First-principles data

a-InGaZnO4 (low density, 4.75 g/cc), O atom (neighbours Ga at 1.83 Å (which has 3 O), In at 2.13 Å (5 O), In at 2.15 Å (6 O); 2.91 Å from the defect) at an O vacancy (charge +1; the missing O was bonded to 2 Ga and 1 Zn; nearest metals Ga at 1.7 Å, Ga at 1.9 Å, Zn at 2.3 Å, Ga at 3.6 Å and In at 3.8 Å) by r2SCAN (remark: a learned potential made the glass; this form is never the stable one in HSE06) → net s spin on the atom (in its PAW sphere) 0.004 electrons, net p spin on the atom (in its PAW sphere) 0.062 electrons
In-Ga-Zn oxide (amorphous, 1:1:4 metal atomic ratio), O atom (neighbours Ga at 1.82 Å (which has 4 O), Zn at 1.96 Å (3 O), In at 2.15 Å (5 O); 2.82 Å from the defect) at interstitial H (charge 0; as H on metal; nearest metals Zn at 1.7 Å, Zn at 1.7 Å, Zn at 3.3 Å, Ga at 3.4 Å and In at 3.5 Å) by HSE06 on r²SCAN geometries (remark: a learned potential made the glass; the structure isn't a minimum in HSE06; this form is never the stable one in HSE06) → net s spin on the atom (in its PAW sphere) 0.001 electrons, net p spin on the atom (in its PAW sphere) 0.061 electrons
In-Ga-Zn oxide (amorphous, 5:1:6 metal atomic ratio), H atom (neighbours Zn at 1.67 Å (which has 3 O), Zn at 1.73 Å (4 O); nearest O at 2.38 and 2.52 Å) with the most spin in its sphere at interstitial H (charge 0; as H on metal; nearest metals Zn at 1.7 Å, Zn at 1.7 Å, In at 3.0 Å, Ga at 3.3 Å and Zn at 3.7 Å) by r2SCAN (remark: a learned potential made the glass; the structure isn't a minimum in HSE06; this form is never the stable one in HSE06) → net s spin on the atom (in its PAW sphere) 0.138 electrons
indium gallium oxide (amorphous, 3 In per 1 Ga), In atom (neighbours O at 2.15, 2.22, 2.25, 2.26, 2.28 and 2.31 Å; nearest metal In at 3.31 Å; 4.7 Å from the defect) at an O vacancy (charge +1; the missing O was bonded to 3 In and 1 Ga; nearest metals Ga at 1.9 Å, In at 2.1 Å, In at 2.4 Å, In at 2.5 Å and In at 3.7 Å) by LAK on r²SCAN geometries (remark: a learned potential made the glass; this form is never the stable one in HSE06) → net s spin on the atom (in its PAW sphere) 0.003 electrons, net p spin on the atom (in its PAW sphere) 0.003 electrons, net d spin on the atom (in its PAW sphere) 0.002 electrons
In-Ga-Zn oxide (amorphous, 4:2:3 metal atomic ratio), Ga atom (neighbours O at 1.90, 1.91, 1.92, 1.95 and 2.12 Å; nearest metal In at 3.16 Å; 4.94 Å from the defect) at an O vacancy (charge +1; the missing O was bonded to 1 In, 1 Ga and 1 Zn; nearest metals Ga at 1.7 Å, Zn at 1.9 Å, In at 2.1 Å, In at 3.2 Å and Ga at 3.3 Å) by LAK on r²SCAN geometries (remark: a learned potential made the glass; this form is never the stable one in HSE06) → net s spin on the atom (in its PAW sphere) 0.002 electrons, net p spin on the atom (in its PAW sphere) 0.002 electrons, net d spin on the atom (in its PAW sphere) 0.001 electrons
amorphous Ga-Zn oxide (Ga:Zn = 1:1), Ga atom (neighbours O at 1.82, 1.82 and 1.87 Å; nearest metal Zn at 2.71 Å; 1.87 Å from the defect) at an O vacancy (charge +1; the missing O was bonded to 2 Ga and 1 Zn; nearest metals Ga at 1.9 Å, Zn at 2.2 Å, Ga at 2.9 Å, Ga at 3.0 Å and Ga at 3.6 Å) by LAK on r²SCAN geometries (remark: a learned potential made the glass; this form is never the stable one in HSE06) → net s spin on the atom (in its PAW sphere) 0.039 electrons, net p spin on the atom (in its PAW sphere) 0.071 electrons, net d spin on the atom (in its PAW sphere) 0.014 electrons
In-Ga-Zn oxide (amorphous, 1:2:1 metal atomic ratio), Zn atom (neighbours O at 1.87, 1.95 and 1.96 Å; nearest metal Ga at 2.98 Å; 1.88 Å from the defect) at an O vacancy (charge +1; the missing O was bonded to 2 Ga and 1 Zn; nearest metals Ga at 1.9 Å, Zn at 1.9 Å, Ga at 1.9 Å, Ga at 3.1 Å and Ga at 3.3 Å) by r2SCAN (remark: a learned potential made the glass; the structure isn't a minimum in HSE06; this form is never the stable one in HSE06) → net s spin on the atom (in its PAW sphere) 0.007 electrons, net p spin on the atom (in its PAW sphere) 0.021 electrons, net d spin on the atom (in its PAW sphere) 0.015 electrons
In-Ga-Zn oxide (amorphous, 4:1:1 metal atomic ratio), O atom (neighbours Zn at 1.95 Å (which has 4 O), Zn at 1.99 Å (5 O), Zn at 2.13 Å (4 O), In at 2.14 Å (3 O); 3.32 Å from the defect) at an O vacancy holding one H (charge 0; as H on metal; the missing O was bonded to 1 In and 2 Ga; nearest metals In at 1.9 Å, Zn at 2.0 Å, In at 2.4 Å, In at 2.5 Å and Ga at 3.4 Å) by r2SCAN (remark: a learned potential made the glass; the structure isn't a minimum in HSE06; this form is never the stable one in HSE06) → net s spin on the atom (in its PAW sphere) 0.004 electrons, net p spin on the atom (in its PAW sphere) 0.057 electrons
gallium zinc oxide (amorphous, 1 Ga per 2 Zn), O atom (neighbours Ga at 1.87 Å (which has 4 O), Ga at 1.95 Å (6 O), Zn at 2.06 Å (4 O), Zn at 2.08 Å (4 O); 3.28 Å from the defect) at an O vacancy (charge +1; the missing O was bonded to 2 Ga and 1 Zn; nearest metals Zn at 1.8 Å, Ga at 1.9 Å, Ga at 2.3 Å, Zn at 2.8 Å and Ga at 3.4 Å) by HSE06 on r²SCAN geometries (remark: a learned potential made the glass; it may ionize in a larger cell; this form is never the stable one in HSE06) → net s spin on the atom (in its PAW sphere) 0.005 electrons, net p spin on the atom (in its PAW sphere) 0.031 electrons
indium gallium oxide (amorphous, 1 In per 5 Ga), H atom (neighbours Ga at 2.18 Å (which has 4 O); nearest O at 2.46 and 2.51 Å) with the most spin in its sphere at interstitial H (charge 0; as H on metal; nearest metals Ga at 2.2 Å, Ga at 2.9 Å, In at 3.1 Å, Ga at 3.3 Å and Ga at 3.3 Å) by LAK on r²SCAN geometries (remark: a learned potential made the glass; the structure isn't a minimum in HSE06; this form is never the stable one in HSE06) → net s spin on the atom (in its PAW sphere) 0.350 electrons
In-Ga-Zn oxide (amorphous, 1:4:1 metal atomic ratio), O atom (neighbours Ga at 1.93 Å (which has 5 O), Ga at 1.97 Å (4 O), Ga at 1.97 Å (5 O), Zn at 2.09 Å (4 O); 3.61 Å from the defect) at an O vacancy holding one H (charge 0; as H on metal; the missing O was bonded to 1 In, 2 Ga and 1 Zn; nearest metals Ga at 1.8 Å, Zn at 2.1 Å, In at 2.3 Å, Ga at 2.5 Å and Ga at 3.5 Å) by r2SCAN (remark: a learned potential made the glass; it may ionize in a larger cell; this form is never the stable one in HSE06) → net s spin on the atom (in its PAW sphere) 0.010 electrons, net p spin on the atom (in its PAW sphere) 0.043 electrons
In-Ga-Zn oxide (amorphous, 1:1:2 metal atomic ratio), In atom (neighbours O at 2.10, 2.12, 2.14, 2.20, 2.23 and 2.27 Å; nearest metal In at 3.07 Å; 4.95 Å from the defect) at an O vacancy (charge +1; the missing O was bonded to 1 Ga and 3 Zn; nearest metals Ga at 1.6 Å, Zn at 2.0 Å, Zn at 2.1 Å, Zn at 2.3 Å and Zn at 3.3 Å) by LAK on r²SCAN geometries (remark: a learned potential made the glass; this form is never the stable one in HSE06) → net s spin on the atom (in its PAW sphere) 0.002 electrons, net p spin on the atom (in its PAW sphere) 0.001 electrons, net d spin on the atom (in its PAW sphere) 0.001 electrons
In-Ga-Zn oxide (amorphous, 2:1:2 metal atomic ratio), O atom (neighbours Zn at 1.97 Å (which has 4 O), In at 2.13 Å (5 O), In at 2.20 Å (4 O), In at 2.25 Å (6 O); 3.09 Å from the defect) at an O vacancy holding one H (charge 0; as H on metal; the missing O was bonded to 2 In and 1 Zn; nearest metals Zn at 1.8 Å, In at 2.1 Å, In at 2.4 Å, Zn at 2.9 Å and Ga at 3.6 Å) by HSE06 on r²SCAN geometries (remark: a learned potential made the glass; this form is never the stable one in HSE06) → net s spin on the atom (in its PAW sphere) 0.010 electrons, net p spin on the atom (in its PAW sphere) 0.106 electrons
In-Ga-Zn oxide (amorphous, 3:2:1 metal atomic ratio), In atom (neighbours O at 2.11, 2.13, 2.15, 2.21, 2.22 and 2.37 Å; nearest metal Ga at 3.05 Å; 4.21 Å from the defect) at interstitial H (charge 0; as H on metal; nearest metals Zn at 1.7 Å, Ga at 2.5 Å, In at 2.8 Å, Ga at 2.9 Å and In at 2.9 Å) by LAK on r²SCAN geometries (remark: a learned potential made the glass; this form is never the stable one in HSE06) → net s spin on the atom (in its PAW sphere) -0.002 electrons, net p spin on the atom (in its PAW sphere) -0.001 electrons, net d spin on the atom (in its PAW sphere) 0.001 electrons
indium zinc oxide (amorphous, 1 In per 2 Zn), Zn atom (neighbours O at 1.96, 2.00, 2.02 and 2.06 Å; H at 1.80 Å; nearest metal In at 3.01 Å; 1.8 Å from the defect) at interstitial H (charge 0; as H on metal; nearest metals Zn at 1.7 Å, Zn at 1.8 Å, Zn at 2.9 Å, In at 3.1 Å and Zn at 3.2 Å) by HSE06 on r²SCAN geometries (remark: a learned potential made the glass; this form is never the stable one in HSE06) → net s spin on the atom (in its PAW sphere) -0.009 electrons, net p spin on the atom (in its PAW sphere) 0.002 electrons, net d spin on the atom (in its PAW sphere) 0.049 electrons
amorphous In-Ga-Zn oxide (In:Ga:Zn = 5:1:3), In atom (neighbours O at 2.07, 2.16, 2.19, 2.27 and 2.32 Å; nearest metal Zn at 2.94 Å; 1.99 Å from the defect) at an O vacancy (charge +1; the missing O was bonded to 4 In; nearest metals In at 2.0 Å, In at 2.0 Å, In at 2.3 Å, In at 3.6 Å and In at 3.7 Å) by r2SCAN (remark: a learned potential made the glass; it may ionize in a larger cell; this form is never the stable one in HSE06) → net s spin on the atom (in its PAW sphere) 0.040 electrons, net p spin on the atom (in its PAW sphere) 0.030 electrons, net d spin on the atom (in its PAW sphere) 0.006 electrons